- gas-phase reaction AsI3 + NH3 → AsI2(NH2) + HI: transition-state theory on PBE0-D3(BJ) (remark: not checked against measurements; the saddle lies below the separated products; the barrier from the reactants' complex may be much higher) log10 of the pseudo-first-order rate constant in s⁻¹ at 100 Pa of co-reactant and 200 °C -2.7, log10 of the pseudo-first-order rate constant in s⁻¹ at 100 Pa of co-reactant and 300 °C -1.7, log10 of the pseudo-first-order rate constant in s⁻¹ at 100 Pa of co-reactant and 400 °C -1.0
- the gas-phase reaction Ir(iPr-amd)(CO)2 + NH3 → Ir(NH2)(CO)2 + HiPr-amd, iPr-amd: N,N'-diisopropylacetamidinato: transition-state theory on r2SCAN-D4//PBE0-D3(BJ) (remark: not checked against measurements; the saddle lies below the separated products; the barrier from the reactants' complex may be much higher) log10 of the pseudo-first-order rate constant in s⁻¹ at 100 Pa of co-reactant and 200 °C -4.8, log10 of the pseudo-first-order rate constant in s⁻¹ at 100 Pa of co-reactant and 300 °C -2.4, log10 of the pseudo-first-order rate constant in s⁻¹ at 100 Pa of co-reactant and 400 °C -0.7
- gas-phase reaction Bi(OtBu)3 + H2O → Bi(OH)(OtBu)2 + tBuOH: transition-state theory on ωB97M-V//PBE0-D3(BJ) (remark: not checked against measurements; the barrier from the reactants' complex may be much higher) log10 of the pseudo-first-order rate constant in s⁻¹ at 100 Pa of co-reactant and 200 °C -1.0, log10 of the pseudo-first-order rate constant in s⁻¹ at 100 Pa of co-reactant and 300 °C -0.5, log10 of the pseudo-first-order rate constant in s⁻¹ at 100 Pa of co-reactant and 400 °C -0.2
- gas-phase reaction TiH4 + NH3 → TiH3(NH2) + H2: transition-state theory on r2SCAN-D4//PBE0-D3(BJ) (remark: not checked against measurements; the reactants first form a complex; the barrier from the reactants' complex may be much higher; at the collision or kT/h limit) log10 of the pseudo-first-order rate constant in s⁻¹ at 100 Pa of co-reactant and 200 °C 7.0, log10 of the pseudo-first-order rate constant in s⁻¹ at 100 Pa of co-reactant and 300 °C 7.0, log10 of the pseudo-first-order rate constant in s⁻¹ at 100 Pa of co-reactant and 400 °C 6.9